Task: estimate the PBEsol result for Si diffusion along the Σ9 (221)[1-10] symmetric tilt grain boundary in fcc Rh (remark: the same calculation in r2SCAN missed its lab check).
Answer: migration barrier of the pair of substitutional Si and a vacancy on Rh sites (along [1-10]) 0.80 eV, migration barrier of the pair of substitutional Si and a vacancy on Rh sites (along [11-4]) 1.62 eV, migration barrier of the Si interstitial or interstitialcy (along [1-10]) 0.86 eV and migration barrier of the Si interstitial or interstitialcy (along [11-4]) 2.88 eV